Calculated properties

BaSrZr8Tc6Bi2 in Pmma, No. 51 by r²SCAN -> modulus of rigidity 40 GPa, Young's modulus (Y) 101 GPa
Ga2Ti2O7 (100) in P21/c, No. 14 by r²SCAN -> E_surf 0.8 J/m²